formula & system & functional & shortest B-Cl distance (center to ligand) [Å] & longest B-Cl distance (center to ligand) [Å] & B-N distance (center to ligand) [Å] & Cl-B-Cl angle [degrees] & smallest Cl-B-N angle [degrees] & largest Cl-B-N angle [degrees] \\
\hline
gaseous BCl2(Me-amd)⁻ & doublet, anion of: dichloro(N,N'-dimethylacetamidinato)borane & ωB97X-D3(BJ) & 1.882 & 1.912 & 1.523 & 107 & 114 & 117 \\